First-principles data

At the r²SCAN level, SrPtAs (P6$_{3}$/mmc, no. 194) (remark: doubtful: it includes the strain energy of another functional's geometry) shows a heat of formation of -1.14 eV/atom.
According to PET-OMat-S (machine-learned potential), SrMg2N2 (P-3m1) has a heat of formation of -0.74 eV/atom.
According to GGA-PBEsol, NbAs (I4$_{1}$md, no. 109) has a heat of formation of -0.75 eV/atom.
At the PET-OMat-S (machine-learned potential) level, CoPdBiAs (Pmm2, no. 25) shows a heat of formation of -0.08 eV/atom.